{"formula": "ThUS3", "sg": "Pnma", "xc": "GGA-PBE", "computed band gap [eV]": 0.00}
{"formula": "trigonal Tl4MoO5", "sg": "#159", "xc": "r²SCAN", "computed band gap [eV]": 2.76}
{"formula": "tetragonal RbTl4F5", "sg": "#82", "xc": "PBE0", "computed band gap [eV]": 4.91}
{"formula": "orthorhombic K4PdP2Cl2", "sg": "#46", "xc": "HSE", "computed band gap [eV]": 2.06}
{"formula": "CsZnBS3", "sg": "Ama2", "xc": "HSE", "computed band gap [eV]": 3.67}
{"formula": "monoclinic SrBeP4O12", "sg": "#5", "xc": "HSE", "computed band gap [eV]": 6.54}
{"formula": "Co3CrO4(OH)4", "sg": "P212121", "xc": "r2SCAN+rVV10", "computed band gap [eV]": 1.17}
{"formula": "Cs2O", "sg": "Pnma", "xc": "GGA-PBE", "computed band gap [eV]": 0.63, "experiment": "Cs2O (R-3m): band gap = 2.0 eV (n-type)"}